DFT results

1. amorphous SiO2 surface with 4.1 OH groups per nm², band of the twist of CH2 bonded to C and N (mixed with the wag of CH2 bonded to C and N; one mode per cell) at the reacting site after the step (O)2Hf(NEtMe)2* + H2O → (O)2Hf(NEtMe)(OH)* + HNEtMe (earlier: Hf(NEtMe)4 binds at O-H and loses NEtMe as HNEtMe, then the grafted group loses NEtMe as HNEtMe to another O-H), 1.5 nm² cell: r²SCAN+rVV10 (remark: one small patch, and a learned potential made the glass; the product may have lower forms) band composition (share of the assigned motion) 53 %